First-principles data

formula & functional & remark & activation barrier from the separately adsorbed reactants [eV] \\
\hline
Al(CH$_3$)$_3$Cl* + Ta(CH$_3$)$_3$Cl* -> Ta(CH$_3$)$_4$Cl* + Al(CH$_3$)$_2$Cl* on Al-terminated Al$_3$Ta (110) & optB88-vdW//rev-vdW-DF2 & the same calculation in rev-vdW-DF2 missed its lab check; only an estimate, as no saddle converged & 1.47 \\